Calculated properties

According to dielectric-dependent range-separated hybrid r2SCAN, the W interstitial defect inside an unsupported 2H-WS2 monolayer with 2% in-plane biaxial compressive strain (remark: the same atoms are lower as another defect; such values missed their lab check) has a transition level above valence band (+1/0) of 0.58 eV, a transition level below conduction band (+1/0) of 2.54 eV, a transition level relative to the vacuum level (+1/0) of -5.78 eV, a transition level above valence band (0/-1) of 2.84 eV, a transition level below conduction band (0/-1) of 0.28 eV and a transition level relative to the vacuum level (0/-1) of -3.52 eV.